Calculated properties

| crystal | symmetry | system | theory | remark | result |
|---|---|---|---|---|---|
| monoclinic Cu<sub>2</sub>InSi | No. 11 | (001)-oriented surface, 12.5 Å thick film | r²SCAN | - | ⟨d<sub>NN</sub>⟩ 2.460 Å; slab thickness between the outermost nuclei 11.05 Å; minimum nearest-neighbour distance 2.373 Å |
| monoclinic SbSe | No. 12 | 2D form, 3-layer | HSE06+D3(BJ) | - | E<sub>vac</sub> − E<sub>VBM</sub> 4.95 eV |
| ScAgZn4 | P63mc | - | vdW-DF2 | doubtful | mixing energy relative to ScZn<sub>2</sub> and AgZn<sub>2</sub> in the P63/mmc structure -18.53 meV per atom |
| trigonal GaAl<sub>2</sub>PAs<sub>2</sub> | No. 156 | Zn<sub>Ga</sub> center (next to 1 As and 3 P), 1 of 8 replaced | HSE | - | calculated largest energy gap near the Fermi level 1.940 eV; calculated energy gap between occupied and unoccupied states 0.000 eV |
| Ru2Ge3 | P-4c2 | Zn substituting for Ge (5-fold site), 1 in 24 | r2SCAN+rVV10 | - | energy of substitution 1.47 eV |
| Cu8Li5Zn | C2/m | - | PET-MAD-S 1.6 (machine-learned potential) | - | V/N 12.0 A^3/atom |
| BaHfWN4 | P21/m | (100) surface, 10.8 Å film | HSE12 | - | calculated minimum direct band gap 2.672 eV |
| monoclinic MgVI<sub>4</sub> | No. 10 | 2D form, 2-layer | HISS | - | conduction-band effective mass 0.33 m_e |